Computed values

compound	symmetry	functional	result
Y3Rh4Zn4	Immm	r2SCAN	unscreened plasma energy of the conduction electrons 3.58 eV; lowest unscreened intraband plasma energy over electric-field directions 2.86 eV; lowest bulk plasmon energy 13.13 eV; −Re(ε)/Im(ε) at a wavelength of 633 nm 0.23; solar absorptance of an opaque sample 36 %; visible transmittance T_vis at a film thickness of 10 nm 18 %
Y4CoB14	P4/mnc, #128	r2SCAN	unscreened plasma energy of the conduction electrons 2.73 eV; lowest unscreened intraband plasma energy over electric-field directions 2.59 eV; lowest bulk plasmon energy 18.95 eV; solar absorptance of an opaque sample 52 %; visible transmittance T_vis at a film thickness of 10 nm 38 %; spectral extent of optical hyperbolicity 0.00 eV
MgCu2Al	P63/mmc, #194	r2SCAN	unscreened plasma energy of the conduction electrons 7.32 eV; lowest unscreened intraband plasma energy over electric-field directions 6.13 eV; lowest bulk plasmon energy 14.23 eV; −Re(ε)/Im(ε) at a wavelength of 633 nm 0.15; solar absorptance of an opaque sample 30 %; visible transmittance T_vis at a film thickness of 10 nm 18 %
MgZr3Ni8	R3m, #160	r2SCAN	unscreened plasma energy of the conduction electrons 2.26 eV; lowest unscreened intraband plasma energy over electric-field directions 1.97 eV; lowest bulk plasmon energy 15.15 eV; −Re(ε)/Im(ε) at a wavelength of 633 nm 0.31; solar absorptance of an opaque sample 35 %; visible transmittance T_vis at a film thickness of 10 nm 20 %